Calculated properties

Task: estimate the EV93 result for the (110) surface plane of tetragonal zinc hafnium nitride (ZnHfN2) [I-42d] (9.9 Å thick).
Answer: computed bandgap energy 1.0 eV

Q: What does HISS+SOC give for orthorhombic cesium actinium fluoride (CsAc2F7) [Cmmm]?
A: The computed bandgap energy is 8.3 eV.